Calculated properties

According to DFT (PBE), NiFe in P4mm ((001) plane strained biaxially by -0.5%) has a strain perpendicular to the (001) plane of 0.516 %. According to r2SCAN meta-GGA, Nb₄CN₂ in I4/mmm ((001) plane strained biaxially by +1.5%) has a strain perpendicular to the (001) plane of -0.745 %.